First-principles data

When TiMo₃Fe₈ (P3m1, no. 156) is calculated with PET-OMat-S (machine-learned potential), the formation energy is -0.07 eV per atom.

We ran PBE+D3(BJ) on zirconium(IV) sulfide (P3̄m1, no. 164) and found that its elastic constant C33 is 45.66 GPa, its elastic constant C44 is 12.49 GPa and its Poisson's ratio (Hill average) is 0.214.

We ran GGA-PBE on Sc₅GaN₆ (C2/m, no. 12) (remark: doubtful: the gap is so narrow that the bands may be inverted) and found that its electron effective mass is 0.24 electron masses.

We ran SevenNet-0 (machine-learned potential) on AlZrTaC3 (C2/c) and found that its bulk modulus is 229 GPa.

When In₃Ga₂N₃As₂ (Imm2, no. 44) is calculated with GGA-PBE, the formation energy is 0.02 eV per atom.

We ran DFT-LDA on rutile stannic oxide ((001) plane strained biaxially by +1%) and found that its strain normal to the (001) plane is -0.694 %.

When ordered Sn₀.₅Si₀.₅C (R3m, no. 160) ((0001) plane strained biaxially by +2.4%) is calculated with PBEsol+D3, the volume is 13.7 Å³ per atom.

We ran SevenNet-l3i5 (machine-learned potential) on Sn₅C₃Ge₂ (P3m1, no. 156) and found that its formation energy is 0.65 eV per atom.

When Ba₂ZrPbO₆ (P4/mmm, no. 123) is calculated with r²SCAN, the bulk modulus is 148 GPa.

When SrCu₂O₂ (I4₁/amd, no. 141) ((110) plane strained biaxially by -2%) is calculated with PET-OMat-S (machine-learned potential), the volume is 14.8 Å³ per atom.

When ZrNbN₂ (P6̄m2, no. 187) ((0001) plane strained biaxially by -1%) is calculated with GGA-PBEsol (remark: without LO-TO splitting), the highest zone-center phonon is 657 cm⁻¹.

We ran PW91 on ordered Mg₀.₃₇₅Zn₀.₆₂₅S₀.₈₇₅Se₀.₁₂₅ (P3m1, no. 156) (remark: doubtful: it includes the strain energy of another functional's geometry) and found that its formation energy is -1.05 eV per atom.